Computed values

Task: estimate the DFT-r2SCAN result for Hf4MoZn3 (space group P4/mmm).
Answer: L* 77, redness (a*) 0.00, yellowness (b*) 3 and C* 3